revPBE gives O_i^0 in ordered Ga0.25Al0.75N (R-3m) (32-atom simulation cell, with respect to the elemental phases) (remark: doubtful: it includes the strain energy of another functional's geometry) an E_f of 2.67 eV. PET-OMat-S+D3(BJ) (machine-learned potential) gives S_Sn^0 in SnTiS3Se (P3m1) (24-atom simulation cell, with respect to the elemental phases) an E_f of 2.60 eV. PET-OMAD-S (machine-learned potential) predicts that Te_W^0 (site 2 of 3) in MoW3Se5Te3 (P3m1) (36-atom simulation cell, with respect to the elemental phases) (remark: doubtful: it includes the strain energy of another functional's geometry) has an E_f of 2.99 eV. LDA gives Vac_Na^0 in sodium metathioborate (NaBS2) (P2_1/c) (32-atom simulation cell, with respect to the elemental phases) (remark: doubtful: it includes the strain energy of another functional's geometry) an E_f of 3.45 eV. MACE-MPA-0 (machine-learned potential) predicts that a neutral Sb-on-Sc antisite in half-Heusler ScNiSb (F-43m) (48-atom cell, from the pure elements) has an E_f of 3.11 eV. PBEsol gives Al_i^0 in Al3As2Sb (I-4m2) (30-atom simulation cell, with respect to the elemental phases) an E_f of 2.23 eV. PBE predicts that Vac_Na^0 in Na6O2BrCl (Fm-3m) (40-atom simulation cell, with respect to the elemental phases) (remark: doubtful: it includes the strain energy of another functional's geometry) has an E_f of 2.68 eV. PBEsol gives Vac_Pb^0 in ordered Sn0.5Ge1.5Pb (I-4m2) (30-atom simulation cell, with respect to the elemental phases) an E_f of 1.43 eV. r²SCAN predicts that Vac_Ni^0 in InNi2La2 (P4/mbm) (30-atom simulation cell, with respect to the elemental phases) has an E_f of 0.23 eV. r²SCAN gives Vac_O^0 (next to 2 Nb) in TiNbSr2O6 (P4/mmm) (30-atom simulation cell, with respect to the elemental phases) (remark: doubtful: it includes the strain energy of another functional's geometry) an E_f of 6.65 eV. MACE-MPA-0 (machine-learned potential) gives Vac_N^0 (next to 6 Hf) in NbHfN2 (P-3m1) (32-atom simulation cell, with respect to the elemental phases) an E_f of 2.99 eV. r²SCAN gives a neutral Au vacancy in Au2Bi (Fd-3m) (24-atom cell, Au-rich) an E_f of 0.60 eV. SevenNet-l3i5 (machine-learned potential) gives Vac_Sc^0 in Ga2InScO6 (R3) (40-atom simulation cell, with respect to the elemental phases) an E_f of 12.22 eV. PBEsol gives Vac_C^0 in CrCS (Pmn2_1) (24-atom simulation cell, with respect to the elemental phases) an E_f of -1.09 eV. PBE gives a neutral Ba vacancy (site 1 of 2) in Ba3CaF4Cl4 (I4mm) (24-atom cell, from the pure elements) an E_f of 8.83 eV. PBE gives Al_Ga^0 (site 2 of 2) in ordered Ga0.5Al0.5N (P3m1) (32-atom simulation cell, with respect to the elemental phases) an E_f of -1.91 eV.